DFT results

| Formula | System | Method | Surface work function [eV] | Modification-induced work function change, ΔΦ [eV] |
|---|---|---|---|---|
| initially bare (100) surface of ZrN after replacing 1.2 N per nm² with 3 Cl each | 0.84 nm² supercell | rev-vdW-DF2//r2SCAN+rVV10 | 4.74 | 2.02 |